MACE-MPA-0 (machine-learned potential) gives Cd2Zn6S5Se3 in P3m1 (+1.5% biaxial strain in the (11-20) plane, other dimensions held) a strain energy of 4.207 meV atom⁻¹ and a mean in-plane stress (negative in compression) of 1.895 GPa.
PBE gives Zn3HgSe4 in P3m1, No. 156 a density of 5.847 g/cc, a mean NN distance of 2.511 Å, an a-axis lattice constant of 4.133 Å, a c-axis lattice parameter of 13.68 Å and an average distance from the Se site to its 4 nearest neighbors of 2.546 Å.
PBEsol gives NiPt3Ti4Ge4 in R3m, No. 160 an effective mass of electrons of 2.13 m_e.
MACE-MPA-0 (machine-learned potential) predicts that In2FeLa in Cmmm, No. 65 (remark: without LO-TO splitting) has a top zone-centre optical mode of 227 cm⁻¹.